{"formula": "CaZrSi2", "case": "thin (010)-oriented layer, about 8 Å thick (on the ordered crystal's own axes), with Mg for the outermost Ca", "xc": "DFT (PBE)", "electronic DOS g(EF) [states/eV per atom]": 0.831}
{"formula": "(111)-oriented RuAg2 surface", "sg": "Fm-3m, no. 225", "case": "10.8 Å film", "xc": "DFT-LDA", "electronic DOS g(EF) [states/eV per atom]": 0.796, "spin polarisation near the Fermi level [%]": -51.95, "largest atomic spin magnetic moment [μ_B]": 1.602}
{"formula": "ZrNb2", "sg": "Fmmm", "xc": "DFT (PBEsol)", "electronic DOS g(EF) [states/eV per atom]": 1.593, "average Fermi velocity [10⁵ m/s]": 4.003}
{"formula": "WC-type MoN", "sg": "P-6m2", "xc": "AM05", "electronic DOS g(EF) [states/eV per atom]": 0.542, "average Fermi velocity [10⁵ m/s]": 6.380}
{"formula": "WCu", "sg": "Cmme", "case": "(010) surface, 8.2 Å film", "xc": "DFT-LDA", "remark": "doubtful", "electronic DOS g(EF) [states/eV per atom]": 0.704}
{"formula": "gamma-TiCu", "sg": "P4/nmm, no. 129", "xc": "DFT (PBEsol)", "electronic DOS g(EF) [states/eV per atom]": 0.619, "average Fermi velocity [10⁵ m/s]": 3.908}
{"formula": "(11-20)-oriented ordered Ta0.5Nb0.5N surface", "sg": "P-6m2, no. 187", "case": "7.4 Å film", "xc": "r2SCAN+SOC", "remark": "doubtful", "electronic DOS g(EF) [states/eV per atom]": 0.273}
{"formula": "MnFeCl4", "sg": "C2/m", "case": "sheet, 1 layer", "xc": "DFT (PBE)", "electronic DOS g(EF) [states/eV per atom]": 0.946, "spin polarisation near the Fermi level [%]": -100, "largest atomic spin magnetic moment [μ_B]": 4.386}
{"formula": "Ni", "sg": "Fm-3m", "case": "(311) surface, 9.4 Å film", "xc": "DFT (PBE)", "electronic DOS g(EF) [states/eV per atom]": 1.549, "spin polarisation near the Fermi level [%]": -80.57, "largest atomic spin magnetic moment [μ_B]": 0.741}
{"formula": "CoB", "sg": "Pnma, no. 62", "xc": "DFT-LDA", "electronic DOS g(EF) [states/eV per atom]": 0.104}
{"formula": "TaS2", "sg": "R-3m, no. 166", "case": "atomically thin sheet, 5 layers", "xc": "rSCAN", "electronic DOS g(EF) [states/eV per atom]": 0.462}
{"formula": "(110)-oriented ordered MnGa0.5Al0.5 surface", "sg": "Pmmm, no. 47", "case": "6.5 Å film", "xc": "DFT (r2SCAN)", "electronic DOS g(EF) [states/eV per atom]": 0.721, "spin polarisation near the Fermi level [%]": -35.54, "largest atomic spin magnetic moment [μ_B]": 3.586}
{"formula": "TiAl2", "case": "thin (001)-oriented layer, about 12 Å thick, with Si for the outermost Al", "xc": "DFT (PBE)", "electronic DOS g(EF) [states/eV per atom]": 0.557}
{"formula": "TlGaTeS", "sg": "R3m, no. 160", "case": "atomically thin sheet, 1 layer", "xc": "PBEsol+D3(BJ)-ATM", "electronic DOS g(EF) [states/eV per atom]": 0.305}
{"formula": "Ge3C", "sg": "R3m", "case": "(11-20) surface, 5.5 Å film", "xc": "DFT (PBEsol)", "electronic DOS g(EF) [states/eV per atom]": 0.513}
{"formula": "(100)-oriented PtNiGeSi surface", "sg": "Pmn2_1, no. 31", "case": "5.3 Å film", "xc": "DFT (r2SCAN)", "electronic DOS g(EF) [states/eV per atom]": 0.458}
{"formula": "(010)-oriented FeTi2S2Se2 surface", "sg": "C2/m, no. 12", "case": "8.4 Å film", "xc": "DFT (PBEsol)", "remark": "doubtful", "electronic DOS g(EF) [states/eV per atom]": 0.752}
{"formula": "ordered Ta0.5Nb0.5Se4", "sg": "P422, no. 89", "xc": "DFT-LDA", "electronic DOS g(EF) [states/eV per atom]": 0.258}
{"formula": "NiSi", "sg": "Pmmn", "case": "(010) surface, 9.8 Å film", "xc": "AM05", "electronic DOS g(EF) [states/eV per atom]": 0.370}